Simulation summary

With r2SCAN+rVV10, we obtain for Al(100) slab, initially bare, with H surface coverage of 6.3 atoms per square nanometre (1.27 nm² cell) a number of broken back bonds per cell of 0.0.